formula & symmetry & case & method & remark & E$_b$ to the dislocation (E$_b$ > 0 attractive), E$_F$ at midgap, q$_{core}$ = 0, q$_{bulk}$ = -1 [eV] & dislocation binding energy of the defect with charge +1, positive if attractive [eV] & dislocation binding energy of the defect with charge 0, positive if attractive [eV] & dislocation binding energy of the defect with charge -1, positive if attractive [eV] \\
\hline
SiC & F-43m, #216 & B on Si's site at the C core of the Lomer edge dislocation, Burgers vector 1/2⟨110⟩, line along ⟨110⟩, glide plane (001), core structure: 5/7 ring, one defect per 12.3 Å of line & r²SCAN & this method missed its lab check in Si; the crystal between the cell's cores is strongly sheared & 1.08 & 2.37 & 1.81 & 1.06 \\